Formula  Case  Theory  Remark  Result
gaseous Nb(NtBu)(NEt2)  name: (tert-butylimido)(diethylamido)niobium  r²SCAN-D4//ωB97X-D3(BJ)  not checked against measurements; a ground state's spin is unsure  vertical ionization energy 6.12 eV; adiabatic ionization energy (the cation is rearranged) 5.26 eV; vertical electron affinity 0.46 eV; adiabatic electron affinity 0.63 eV; anion vertical detachment energy 0.71 eV
gaseous AlCl2(OH2)  name: aquadichloroaluminium  B2GP-PLYP-D3(BJ)//ωB97X-D3(BJ)  not checked against measurements  vertical ionization energy 7.77 eV; adiabatic ionization energy 6.25 eV; vertical electron affinity 0.94 eV; adiabatic electron affinity (the anion is in loosely held pieces) 1.89 eV; anion vertical detachment energy (the anion is in loosely held pieces) 3.22 eV